Simulation summary

Co₇O₂(AsO₆)(AsO₄) (Imma, orthorhombic) / r2SCAN+U / ω_max 831 cm⁻¹ / highest LO phonon frequency at Γ 828 cm⁻¹ / average phonon frequency ⟨ω⟩ 362 cm⁻¹ / equivalent Debye temperature for the first phonon frequency moment 695 K / max. phononic bandgap width 40 cm⁻¹ / vibrational energy at 0 K 67.4 meV atom⁻¹
CaYCuTeS₂ (Cmcm, orthorhombic) / r²SCAN / ω_max 313 cm⁻¹ / highest LO phonon frequency at Γ 313 cm⁻¹ / average phonon frequency ⟨ω⟩ 163 cm⁻¹ / equivalent Debye temperature for the first phonon frequency moment 313 K / max. phononic bandgap width 0 cm⁻¹ / vibrational energy at 0 K 30.3 meV atom⁻¹
pyrochlore Cd₂Ta₂O₇ / r²SCAN / ω_max 927 cm⁻¹ / average phonon frequency ⟨ω⟩ 316 cm⁻¹ / equivalent Debye temperature for the first phonon frequency moment 606 K / max. phononic bandgap width 76 cm⁻¹ / vibrational energy at 0 K 58.7 meV atom⁻¹ / specific heat capacity at constant volume c_V (T = 298 K) 0.314 J/(g K)
Tm(SeO3)F (P21/c) / r²SCAN / ω_max 877 cm⁻¹ / highest LO phonon frequency at Γ 877 cm⁻¹ / average phonon frequency ⟨ω⟩ 336 cm⁻¹ / equivalent Debye temperature for the first phonon frequency moment 645 K / max. phononic bandgap width 107 cm⁻¹ / vibrational energy at 0 K 62.5 meV atom⁻¹
Ni-Ga compound NiGa₅ (I4/mcm, tetragonal) / r²SCAN / ω_max 279 cm⁻¹ / average phonon frequency ⟨ω⟩ 138 cm⁻¹ / equivalent Debye temperature for the first phonon frequency moment 266 K / max. phononic bandgap width 12 cm⁻¹ / vibrational energy at 0 K 25.8 meV atom⁻¹ / specific heat capacity at constant volume c_V (T = 298 K) 0.352 J/(g K)
MgMnV(PO₄)₂F₂ (P1̄, triclinic) / r2SCAN+U / ω_max 1180 cm⁻¹ / highest LO phonon frequency at Γ 1180 cm⁻¹ / average phonon frequency ⟨ω⟩ 454 cm⁻¹ / equivalent Debye temperature for the first phonon frequency moment 872 K / max. phononic bandgap width 196 cm⁻¹ / vibrational energy at 0 K 84.5 meV atom⁻¹
TlBiTe2 (R-3m) / r2SCAN+rVV10 / ω_max 135 cm⁻¹ / highest LO phonon frequency at Γ 130 cm⁻¹ / average phonon frequency ⟨ω⟩ 70 cm⁻¹ / equivalent Debye temperature for the first phonon frequency moment 135 K / max. phononic bandgap width 0 cm⁻¹ / vibrational energy at 0 K 13.1 meV atom⁻¹
magnesium palladium oxide (MgPd₃O₆) (Cmmm, orthorhombic) / r²SCAN / ω_max 747 cm⁻¹ / highest LO phonon frequency at Γ 731 cm⁻¹ / average phonon frequency ⟨ω⟩ 398 cm⁻¹ / equivalent Debye temperature for the first phonon frequency moment 764 K / max. phononic bandgap width 0 cm⁻¹ / vibrational energy at 0 K 74.1 meV atom⁻¹
barium antimonide (BaSb₃) (C2/m, monoclinic) / r2SCAN+rVV10 / ω_max 170 cm⁻¹ / average phonon frequency ⟨ω⟩ 97 cm⁻¹ / equivalent Debye temperature for the first phonon frequency moment 185 K / max. phononic bandgap width 18 cm⁻¹ / vibrational energy at 0 K 18.0 meV atom⁻¹ / specific heat capacity at constant volume c_V (T = 298 K) 0.194 J/(g K)
lead vanadium oxide (PbVO₃) (P4mm, tetragonal) / r2SCAN+U / ω_max 978 cm⁻¹ / highest LO phonon frequency at Γ 968 cm⁻¹ / average phonon frequency ⟨ω⟩ 325 cm⁻¹ / equivalent Debye temperature for the first phonon frequency moment 623 K / max. phononic bandgap width 198 cm⁻¹ / vibrational energy at 0 K 60.4 meV atom⁻¹
Ag₃Sn₂Si₃P₆ (I4̄3m, cubic) / r²SCAN / ω_max 482 cm⁻¹ / highest LO phonon frequency at Γ 479 cm⁻¹ / average phonon frequency ⟨ω⟩ 236 cm⁻¹ / equivalent Debye temperature for the first phonon frequency moment 453 K / max. phononic bandgap width 81 cm⁻¹ / vibrational energy at 0 K 43.9 meV atom⁻¹
strontium calcium zinc fluoride (SrCaZnF₆) (P3̄1c, trigonal) / r²SCAN / ω_max 471 cm⁻¹ / highest LO phonon frequency at Γ 471 cm⁻¹
Sn₃(P₂O₇)₂ (P2₁/c, monoclinic) / r²SCAN / ω_max 1248 cm⁻¹ / highest LO phonon frequency at Γ 1248 cm⁻¹ / average phonon frequency ⟨ω⟩ 484 cm⁻¹ / equivalent Debye temperature for the first phonon frequency moment 928 K / max. phononic bandgap width 131 cm⁻¹ / vibrational energy at 0 K 89.9 meV atom⁻¹
Gd₃CuGeS₇ (P6₃, hexagonal) / r²SCAN / ω_max 435 cm⁻¹ / highest LO phonon frequency at Γ 435 cm⁻¹ / average phonon frequency ⟨ω⟩ 200 cm⁻¹ / equivalent Debye temperature for the first phonon frequency moment 384 K / max. phononic bandgap width 39 cm⁻¹ / vibrational energy at 0 K 37.2 meV atom⁻¹
cesium palladium carbide (Cs₂PdC₂) (P3̄m1, trigonal) / r²SCAN / ω_max 1862 cm⁻¹ / average phonon frequency ⟨ω⟩ 286 cm⁻¹ / equivalent Debye temperature for the first phonon frequency moment 548 K / max. phononic bandgap width 1275 cm⁻¹ / vibrational energy at 0 K 53.2 meV atom⁻¹ / specific heat capacity at constant volume c_V (T = 298 K) 0.267 J/(g K)
calcium palladium vanadium oxide (CaPdVO₅) (P1̄, triclinic) / r²SCAN (remark: may be too low, without LO-TO splitting) / ω_max 908 cm⁻¹
thulium hydride (TmH₃) (P3̄c1, trigonal) / r²SCAN (remark: has imaginary modes; may be too low, without LO-TO splitting) / ω_max 1478 cm⁻¹
cesium lithium vanadium sulfide (Cs₂LiVS₄) (Fddd, orthorhombic) / r2SCAN+rVV10 / ω_max 526 cm⁻¹ / average phonon frequency ⟨ω⟩ 206 cm⁻¹ / equivalent Debye temperature for the first phonon frequency moment 396 K / max. phononic bandgap width 73 cm⁻¹ / vibrational energy at 0 K 38.4 meV atom⁻¹ / specific heat capacity at constant volume c_V (T = 298 K) 0.393 J/(g K)
Y3(SeO3)4F (P63) / r²SCAN / ω_max 893 cm⁻¹ / highest LO phonon frequency at Γ 893 cm⁻¹ / average phonon frequency ⟨ω⟩ 349 cm⁻¹ / equivalent Debye temperature for the first phonon frequency moment 670 K / max. phononic bandgap width 151 cm⁻¹ / vibrational energy at 0 K 65.0 meV atom⁻¹
TaCo2B4 (Immm) / r²SCAN / ω_max 830 cm⁻¹ / average phonon frequency ⟨ω⟩ 446 cm⁻¹ / equivalent Debye temperature for the first phonon frequency moment 856 K / max. phononic bandgap width 66 cm⁻¹ / vibrational energy at 0 K 83.0 meV atom⁻¹ / specific heat capacity at constant volume c_V (T = 298 K) 0.347 J/(g K)
CaMg2(PO4)2 (P-3) / r²SCAN / ω_max 1267 cm⁻¹ / highest LO phonon frequency at Γ 1267 cm⁻¹ / average phonon frequency ⟨ω⟩ 482 cm⁻¹ / equivalent Debye temperature for the first phonon frequency moment 925 K / max. phononic bandgap width 277 cm⁻¹ / vibrational energy at 0 K 89.6 meV atom⁻¹
neodymium gold germanide (NdAuGe) (P6₃mc, hexagonal) / r²SCAN / ω_max 218 cm⁻¹ / average phonon frequency ⟨ω⟩ 111 cm⁻¹ / equivalent Debye temperature for the first phonon frequency moment 214 K / max. phononic bandgap width 42 cm⁻¹ / vibrational energy at 0 K 20.7 meV atom⁻¹ / specific heat capacity at constant volume c_V (T = 298 K) 0.176 J/(g K)
TiV2MoO6 (R3) / r2SCAN+U / ω_max 689 cm⁻¹ / highest LO phonon frequency at Γ 671 cm⁻¹ / average phonon frequency ⟨ω⟩ 366 cm⁻¹ / equivalent Debye temperature for the first phonon frequency moment 702 K / max. phononic bandgap width 16 cm⁻¹ / vibrational energy at 0 K 68.1 meV atom⁻¹
Mg14CoVO16 (Pmmm) / r2SCAN+U / ω_max 695 cm⁻¹ / highest LO phonon frequency at Γ 691 cm⁻¹ / average phonon frequency ⟨ω⟩ 390 cm⁻¹ / equivalent Debye temperature for the first phonon frequency moment 747 K / max. phononic bandgap width 0 cm⁻¹ / vibrational energy at 0 K 72.4 meV atom⁻¹
cesium tin selenide (Cs₂SnSe₃) (C2/m, monoclinic) / r2SCAN+rVV10 / ω_max 283 cm⁻¹ / highest LO phonon frequency at Γ 283 cm⁻¹ / average phonon frequency ⟨ω⟩ 99 cm⁻¹ / equivalent Debye temperature for the first phonon frequency moment 190 K / max. phononic bandgap width 47 cm⁻¹ / vibrational energy at 0 K 18.4 meV atom⁻¹
C₇H₆FNO₄ (C2/c, monoclinic) / r2SCAN+rVV10 / ω_max 3213 cm⁻¹ / highest LO phonon frequency at Γ 3213 cm⁻¹ / average phonon frequency ⟨ω⟩ 1023 cm⁻¹ / equivalent Debye temperature for the first phonon frequency moment 1963 K / max. phononic bandgap width 757 cm⁻¹ / vibrational energy at 0 K 190.3 meV atom⁻¹
CaB₅O₇F₃ (Cmc2₁, orthorhombic) / r²SCAN / ω_max 1514 cm⁻¹ / highest LO phonon frequency at Γ 1500 cm⁻¹ / average phonon frequency ⟨ω⟩ 625 cm⁻¹ / equivalent Debye temperature for the first phonon frequency moment 1199 K / max. phononic bandgap width 79 cm⁻¹ / vibrational energy at 0 K 116.2 meV atom⁻¹
yttrium bismuth magnesium oxide (YBiMg₂O₆) (R3, rhombohedral) / r²SCAN / ω_max 652 cm⁻¹ / highest LO phonon frequency at Γ 652 cm⁻¹ / average phonon frequency ⟨ω⟩ 350 cm⁻¹ / equivalent Debye temperature for the first phonon frequency moment 671 K / max. phononic bandgap width 42 cm⁻¹ / vibrational energy at 0 K 65.0 meV atom⁻¹
2H-NbS₂ / r2SCAN+rVV10 (remark: may be too low, without LO-TO splitting) / ω_max 407 cm⁻¹
indium aluminum antimonide (In₂AlSb₃) (I4̄m2, tetragonal) / r2SCAN+rVV10 / ω_max 316 cm⁻¹ / highest LO phonon frequency at Γ 316 cm⁻¹ / average phonon frequency ⟨ω⟩ 144 cm⁻¹ / equivalent Debye temperature for the first phonon frequency moment 276 K / max. phononic bandgap width 70 cm⁻¹ / vibrational energy at 0 K 26.8 meV atom⁻¹
yttrium sulfide (YS₂) (P2₁/c, monoclinic) / r²SCAN / ω_max 399 cm⁻¹ / average phonon frequency ⟨ω⟩ 206 cm⁻¹ / equivalent Debye temperature for the first phonon frequency moment 395 K / max. phononic bandgap width 55 cm⁻¹ / vibrational energy at 0 K 38.3 meV atom⁻¹ / specific heat capacity at constant volume c_V (T = 298 K) 0.446 J/(g K)
BaGe2F6 (C2/c) / r²SCAN / ω_max 580 cm⁻¹ / highest LO phonon frequency at Γ 580 cm⁻¹ / average phonon frequency ⟨ω⟩ 224 cm⁻¹ / equivalent Debye temperature for the first phonon frequency moment 430 K / max. phononic bandgap width 86 cm⁻¹ / vibrational energy at 0 K 41.7 meV atom⁻¹